Compound; Symmetry; System; Functional; Remark; Calculated minimum direct band gap [eV]
RbSrSbCl6; P312; on the lattice of RbCaSbCl6; DFT (PBEsol); -; 3.533
BWO (Bi2WO6); Aea2; at 6 GPa; DFT (PBEsol); doubtful: two programs disagree under PBEsol; 1.584
Ag2B2TeS2Se; C2; +3.6% biaxial strain in the (001) plane, other dimensions held; RS-DDH; -; 2.241
In2GaP2Sb; I-4m2; at 0.5 GPa; GW (G0W0@HSE06); -; 0.986
B7NAs6; I-4m2; -; DD-RSH-CAM; -; 0.970
GaSiO3; P-31m; +2.25% shear strain between [0001] and [11-20]; hybrid DFT (HSE06); -; 5.431
YScAl2N4; C2/m; +4.5% biaxial strain in the (001) plane, other dimensions held; RS-DDH; -; 2.570
Cr2S3Se; P3m1; at 6 GPa; r2SCANh; -; 1.087